DFT results

[DFT-r2SCAN] tetragonal Fe5IrSi2 [P-4m2]: partial DOS of Fe 3d states at EF per eV and Fe atom = 0.71, partial DOS of Ir 5d states at EF per eV and Ir atom = 0.55, partial DOS of Si 3p states at EF per eV and Si atom = 0.20
[DFT-r2SCAN] RuPd3Al4 [P4/mmm]: partial DOS of Ru 4d states at EF per eV and Ru atom = 0.36, partial DOS of Pd 4d states at EF per eV and Pd atom = 0.22, partial DOS of Al 3p states at EF per eV and Al atom = 0.24
[DFT-r2SCAN] hexagonal As2La2Ni [P63/mmc]: mean La Bader volume = 22.2 Å3, mean Ni Bader volume = 16.5 Å3, mean As Bader volume = 29.7 Å3
[r2SCAN+rVV10] C5H9NS2 [P-1]: average electron effective mass = 1.90 mₑ
[DFT-r2SCAN] orthorhombic Al2CaF2O8Sr5 [Fmm2]: ΔE(VB1–VB2) = 0.01 eV
[DFT-r2SCAN] CaHfAsP [R3m]: modulus of rigidity (G) = 58.2 GPa, Young's modulus of elasticity = 141 GPa, Poisson's coefficient ν = 0.22, calculated density = 6.17 g/cm^3, incompressibility K = 83.1 GPa, universal anisotropy index A^U = 0.51
[DFT-r2SCAN] monoclinic GaI7Te [Pc]: non-SOC r2SCAN band gap = 1.92 eV
[DFT-r2SCAN] orthorhombic GaIr3La4 [Pmm2]: imaginary part of the dielectric constant due to interband transitions at 0.5 eV = 58, imaginary part of the dielectric constant due to interband transitions at 0.75 eV = 49, imaginary part of the dielectric constant due to interband transitions at 1 eV = 38, imaginary part of the dielectric constant due to interband transitions at 1.25 eV = 26, imaginary part of the dielectric constant due to interband transitions at 1.5 eV = 27, imaginary part of the dielectric constant due to interband transitions at 2 eV = 24
[DFT-r2SCAN] Mg4RhAg2 [R-3m]: bulk modulus B = 68 GPa
[DFT-r2SCAN] Y3N2S [P-3m1] (remark: metallic, and in good metals electrons carry most of the heat): B/G = 1.42, compressional wave velocity = 7.00 km/s, speed of sound (transverse waves) = 4.21 km/s, average sound velocity = 4.66 km/s, Debye temperature TD = 543 K, κ_min = 1.3 W/(m K)
[r2SCAN+U+rVV10] monoclinic AlCl5Mn [C2/c]: atomic volume = 25.9 Å³ per atom
[r2SCAN+rVV10] triclinic C20H10F2N2O2 [P-1]: electron effective mass along a direction 14° from [110] = 2.0 mₑ, electron effective mass along a direction 11° from [101] = 4.7 mₑ
[DFT-r2SCAN] hexagonal C2GaSiV4 [P-6m2]: V 3d orbital occupancy per atom = 3.9, mean energy of the filled vanadium 3d states measured from the Fermi level = -2.76 eV, Ga 4s orbital occupancy per atom = 1.2, mean energy of the filled gallium 4s states measured from the Fermi level = -6.58 eV, Ga 4p orbital occupancy per atom = 2.3, mean energy of the filled gallium 4p states measured from the Fermi level = -3.45 eV
[r2SCAN+rVV10 shifted to the HSE06 gap] monoclinic C12H17NS2 [P21]: refractive index (589 nm, 42° from c) = 1.76, b-axis refractive index at 589 nm = 1.78, index of refraction at 589 nm along a principal axis tilted 26° from a = 1.92
[DFT-r2SCAN] monoclinic LaO6Sr2Ta [C2/m]: 11 component of the elastic stiffness tensor in Voigt notation = 229 GPa, 12 component of the elastic stiffness tensor in Voigt notation = 63.2 GPa, 13 component of the elastic stiffness tensor in Voigt notation = 104 GPa, 22 component of the elastic stiffness tensor in Voigt notation = 207 GPa, 23 component of the elastic stiffness tensor in Voigt notation = 114 GPa, 33 component of the elastic stiffness tensor in Voigt notation = 224 GPa
[DFT-r2SCAN] rhombohedral Al3GaPd4 [R3]: ΔHf = -0.86 eV/atom
[r2SCAN shifted to the HSE06 gap] orthorhombic BaO2 (barium dioxide) [Cmce]: absorption threshold for vertical transitions at α = 1 μm⁻¹ = 4.57 eV, calculated optical absorption onset relative to Eg = 0.18 eV, absorption threshold for vertical transitions at α = 10 μm⁻¹ = 5.13 eV, direct optical absorption coefficient α at λ = 589 nm = 0.00 per μm, maximum theoretical PV efficiency for a 0.5-micrometer-thick absorber (direct absorption only) = 0.0 %
[DFT-r2SCAN] W3Co3C [Fd-3m]: ΔHf = 0.04 eV/atom
[DFT-r2SCAN] tetragonal Fe2V [I4/mmm]: position of the reflectivity dip = 570 nm, dip reflectivity R_dip = 50 %
[DFT-r2SCAN] Nb2NiRh [P4/mmm]: imaginary part of the dielectric constant due to interband transitions at 3 eV = 19, imaginary part of the dielectric constant due to interband transitions at 5 eV = 13
[DFT-r2SCAN] orthorhombic Mg2Pd5Sb [Pbam]: electric field gradient Vzz at Mg = 0.48 ×10²¹ V/m², EFG asymmetry parameter η at the Mg site = 0.87, abs(CQ) for Mg = 2.33 MHz, highest NQR transition frequency for Mg = 0.628 MHz, electric field gradient Vzz at Sb = 5.33 ×10²¹ V/m², EFG asymmetry parameter η at the Sb site = 0.02
[DFT-r2SCAN] AgNiS4 [P2/c]: average net Bader charge per Ag atom = 0.52 e, average net Bader charge per Ni atom = 0.62 e, average net Bader charge per S atom = -0.28 e
[r2SCAN+rVV10] Cs2CoCrS4 [Fddd]: abs(CQ) for Co = 71.9 MHz, highest NQR transition frequency for Co = 14.4 MHz, electric field gradient Vzz at Cr = 1.90 ×10²¹ V/m², EFG asymmetry parameter η at the Cr site = 0.79, abs(CQ) for Cr = 6.87 MHz, highest NQR transition frequency for Cr = 3.77 MHz
[r2SCAN+rVV10] monoclinic Fr2H5K3 [C2/m]: mean Fr Bader volume = 46.8 Å3, mean K Bader volume = 24.1 Å3, mean H Bader volume = 20.0 Å3
[DFT-r2SCAN] monoclinic Ga2NbPt2Ta [Pm]: atomic volume = 18.2 Å³ per atom
[r2SCAN+rVV10] orthorhombic GaSb3Se6 [Cmc21]: electron effective mass along [100] = 0.46 mₑ, electron effective mass along b = 1.2 mₑ, electron effective mass me* along the c direction = 1.6 mₑ
[r2SCAN+U+rVV10] tetragonal Br6CrTl4 [P4/mnc]: atomic volume = 30.6 Å³ per atom
[r2SCAN+rVV10] triclinic Br8Hg2PdTl [P-1]: calculated Eg^dir = 0.27 eV, calculated band gap in the presence of spin-orbit coupling = 0.19 eV
[r2SCAN+rVV10] LaCmCl6 [P-6]: Cm–Cl nearest-neighbor distance = 2.89 angstrom, distance between the nearest lanthanum and chlorine atoms = 2.93 angstrom
[DFT-r2SCAN] LaThNi2 [P21/m]: electric field gradient Vzz at La = 4.98 ×10²¹ V/m², EFG asymmetry parameter η at the La site = 0.61, abs(CQ) for La = 24.8 MHz, highest NQR transition frequency for La = 5.11 MHz, electric field gradient Vzz at Th = 16.3 ×10²¹ V/m², EFG asymmetry parameter η at the Th site = 0.14
[DFT-r2SCAN] orthorhombic MgSiY [Pnma]: electric field gradient Vzz at Si = 3.01 ×10²¹ V/m², EFG asymmetry parameter η at the Si site = 0.05
[DFT-r2SCAN] cubic GaIrRuZn [F-43m]: 400–700 nm absorption cross section per volume of a sphere in water in the small-particle limit = 22 μm²/μm³, 700–1350 nm absorption cross section per volume of a sphere in water in the small-particle limit = 6.2 μm²/μm³